{"compound": "AlCu3Pt4", "space_group": "I4/mmm, No. 139", "method": "r2SCAN", "shear modulus [GPa]": 69, "Young's modulus [GPa]": 186}
{"compound": "RaSe3Ta(11-20)", "space_group": "P63/mmc, No. 194", "method": "r2SCAN+rVV10", "work function [eV]": 3.84}
{"compound": "Be4MgTe5(11-21)", "space_group": "P3m1, No. 156", "method": "r2SCAN+rVV10", "surface energy [J/m²]": 0.47}
{"compound": "ordered Sc1.5In0.5N", "space_group": "P63/mmc, No. 194", "method": "r2SCAN", "elongation of the equilibrium shape": 1.34, "flatness of the equilibrium shape": 1, "share of the equilibrium shape on its main form of face [%]": 45, "mean surface energy of the equilibrium shape [J/m²]": 1.49, "formation energy of a 5 nm particle [eV per atom]": -1.452, "sphericity of the equilibrium shape": 0.92}